Calculated properties

We ran r²SCAN+rVV10 on one Ar atom in a-Ta3N5 (at one cell's bottleneck, in a ring of 5 Ta and 5 N atoms, centred 1.68 Å from the nearest atom of the undisturbed glass, closest contact Ar to N 2.50 Å, at the transition state) (remark: a learned potential made the glass; bonds of the glass change; a lower path may be missing) and found that its q_Bader(Ar) is -0.08 e, its Δr_max of the host atoms is 1.24 Å, its host strain energy is 2.45 eV and its host distortion energy retained after the gas is removed is 0.32 eV.
When one Ar atom in a-Y2Si2O7 (at one cell's bottleneck, in a ring of 4 Y, 2 Si and 6 O atoms, centred 1.83 Å from the nearest atom of the undisturbed glass, closest contact Ar to O 2.56 Å, at the transition state) is calculated with r²SCAN+rVV10 (remark: a learned potential made the glass; bonds of the glass change; one of the path's saddles is unconfirmed, so the barrier may be too low), the q_Bader(Ar) is -0.02 e, the Δr_max of the host atoms is 1.41 Å, the host strain energy is 2.56 eV and the host distortion energy retained after the gas is removed is 0.33 eV.